Computed values

* Bi2ZnO6 (P-31m): r²SCAN average phonon frequency of the Bi atoms 148 cm-1, average phonon frequency of the Zn atoms 123 cm-1, average phonon frequency of the O atoms 407 cm-1